First-principles data

Compound & Symmetry & Case & Method & Remark & Electron effective mass [m0] \\
\hline
Cl$_{4}$MgZn & C2/m, no. 12 & +0.8% (100) biaxial strain & PBE+D3(BJ) & - & 0.47 \\
CuGaBr4 & C2/m & - & DFT-LDA & doubtful: the gap is so narrow that the bands may be inverted & 0.40 \\
HgPbSe$_{2}$ & - & two-dimensional crystal, -0.75% in-plane biaxial strain & GLLB-SC & - & 0.09 \\
O$_{6}$Pb$_{2}$SnZr & I4/m, no. 87 & - & DFT (PBE) & - & 0.31 \\
CdIn$_{4}$MgSe$_{8}$ & F$\bar{4}$3m, no. 216 & - & PBEsol+D3(BJ) & - & 0.05 \\
Al$_{2}$O$_{6}$ScY & I$\bar{4}$2m, no. 121 & - & DFT (PBE) & - & 1.07 \\
K$_{2}$O$_{6}$TaV & Amm2, no. 38 & - & DFT-LDA & - & 0.73 \\
W4S3Se5 & P3m1 & +2% biaxial strain in the (0001) plane, other dimensions held & GFN1-xTB (tight binding) & - & 0.63 \\
HfO$_{3}$Zn & R3c, no. 161 & - & DFT (PBEsol) & - & 0.39 \\
CaCd2P2 & P-3m1 & at 1.5 GPa & DFT (PBEsol) & - & 0.13 \\
O$_{6}$SiSnZn$_{2}$ & R3, no. 146 & +3% equibiaxial strain in (0001), other strain components zero & optB88-vdW & - & 0.22 \\
O$_{5}$SnW & Pmn2$_{1}$, no. 31 & uniaxially strained by +2.4% along [001], zero transverse strain & DFT (PBE) & - & 0.70 \\
AlH$_{4}$Tl & I$\bar{4}$m2, no. 119 & - & DFT (PBE) & - & 0.44 \\
Ti2N2O & Cmc21 & - & optB86b-vdW & - & 0.94 \\
HfWO5 & Pmn21 & -1% uniaxial strain along [100] & DFT (PBEsol) & - & 0.67 \\
HfSe$_{4}$Zr & P2$_{1}$/m, no. 11 & uniaxial [100] strain of -1% & r2SCAN meta-GGA & - & 0.39 \\